compound	space group	method	result
ZnMgCs2F6	R-3m, No. 166	r2SCAN meta-GGA	electron density of states mass 0.55 m_e; effective density of conduction states at 300 K 1e+19 per cm³; distance to the next conduction band 1.45 eV; hole density of states mass 39 m_e; effective density of valence states at 300 K 6.1e+21 per cm³; distance to the next valence band 0.00 eV
SrAlF5 (strontium aluminum fluoride)	C2/c, No. 15	r2SCAN meta-GGA	electron density of states mass 0.56 m_e; effective density of conduction states at 300 K 1.1e+19 per cm³; distance to the next conduction band 1.95 eV; hole mass 15 m_e; hole density of states mass 17 m_e; effective density of valence states at 300 K 1.7e+21 per cm³
(H3O)2GeF6·2H2O	P2_1/c, No. 14	r2SCAN+rVV10	electron density of states mass 0.59 m_e; effective density of conduction states at 300 K 1.1e+19 per cm³; distance to the next conduction band 1.12 eV; hole mass 6.6 m_e; hole density of states mass 9.5 m_e; effective density of valence states at 300 K 7.4e+20 per cm³
NbFeRbS3	P2_1/m, No. 11	r2SCAN meta-GGA	electron density of states mass 1.7 m_e; effective density of conduction states at 300 K 5.6e+19 per cm³; distance to the next conduction band of its spin 0.16 eV; hole mass 0.78 m_e; hole density of states mass 2.0 m_e; effective density of valence states at 300 K 6.9e+19 per cm³
C8H10O5	P2_1, No. 4	r2SCAN+rVV10	electron density of states mass 6.6 m_e; effective density of conduction states at 300 K 4.3e+20 per cm³; distance to the next conduction band 0.26 eV; hole mass 11 m_e; hole density of states mass 9.5 m_e; effective density of valence states at 300 K 7.3e+20 per cm³
Pb2Zn2KRb3	Pm, No. 6	r2SCAN meta-GGA	electron density of states mass 0.48 m_e; effective density of conduction states at 300 K 8.3e+18 per cm³; distance to the next conduction band 0.06 eV; hole mass 1.2 m_e; hole density of states mass 1.5 m_e; effective density of valence states at 300 K 4.7e+19 per cm³
Np3PuO8	Pm-3m	r2SCAN meta-GGA	electron density of states mass 4.4 m_e; effective density of conduction states at 300 K 2.4e+20 per cm³; distance to the next conduction band of its spin 0.04 eV; distance to the conduction bottom of the other spin 0.63 eV; hole mass 2.4 m_e; hole density of states mass 1.6 m_e
Ca3In2Se6O18	R-3c, No. 167	r2SCAN meta-GGA	electron density of states mass 2.1 m_e; effective density of conduction states at 300 K 7.6e+19 per cm³; distance to the next conduction band 0.00 eV; hole mass 26 m_e; hole density of states mass 23 m_e; effective density of valence states at 300 K 2.8e+21 per cm³
Mg2AsN3	Cmc2_1, No. 36	r2SCAN meta-GGA	electron density of states mass 0.30 m_e; effective density of conduction states at 300 K 4e+18 per cm³; distance to the next conduction band 1.69 eV; hole mass 1.4 m_e; hole density of states mass 3.0 m_e; effective density of valence states at 300 K 1.3e+20 per cm³
Rh2HgSe4	Fd-3m, No. 227	r2SCAN meta-GGA	electron density of states mass 0.95 m_e; effective density of conduction states at 300 K 2.3e+19 per cm³; distance to the next conduction band 0.30 eV; hole mass 2.0 m_e; hole density of states mass 10 m_e; effective density of valence states at 300 K 8.2e+20 per cm³
KSbF5	Cm, No. 8	r2SCAN meta-GGA	electron density of states mass 2.0 m_e; effective density of conduction states at 300 K 7e+19 per cm³; distance to the next conduction band 1.53 eV; hole mass 10 m_e; hole density of states mass 14 m_e; effective density of valence states at 300 K 1.3e+21 per cm³
Ba3Ge4P6	P2_1/m, No. 11	r2SCAN+rVV10	electron density of states mass 1.1 m_e; effective density of conduction states at 300 K 3e+19 per cm³; distance to the next conduction band 0.00 eV; hole mass 0.66 m_e; hole density of states mass 0.65 m_e; effective density of valence states at 300 K 1.3e+19 per cm³
NpRbCsO4	I4mm, No. 107	r2SCAN meta-GGA	electron density of states mass 7.1 m_e; effective density of conduction states at 300 K 4.8e+20 per cm³; distance to the next conduction band of its spin 0.00 eV; hole density of states mass 41 m_e; effective density of valence states at 300 K 6.7e+21 per cm³; distance to the next valence band of its spin 0.35 eV
AgAt (silver astatide)	F-43m, No. 216	r2SCAN+rVV10	electron density of states mass 0.098 m_e; effective density of conduction states at 300 K 7.7e+17 per cm³; hole mass 0.73 m_e; hole density of states mass 1.9 m_e; effective density of valence states at 300 K 6.6e+19 per cm³; distance to the next valence band 0.00 eV
AlIn2FeO6	R3, No. 146	r2SCAN+U	electron density of states mass 6.0 m_e; effective density of conduction states at 300 K 3.7e+20 per cm³; distance to the next conduction band of its spin 0.01 eV; hole mass 5.1 m_e; hole density of states mass 9.7 m_e; effective density of valence states at 300 K 7.6e+20 per cm³
BaY2Si2O7F2	P-1	r2SCAN meta-GGA	electron density of states mass 1.0 m_e; effective density of conduction states at 300 K 2.5e+19 per cm³; distance to the next conduction band 0.25 eV; hole mass 10 m_e; hole density of states mass 7.9 m_e; effective density of valence states at 300 K 5.5e+20 per cm³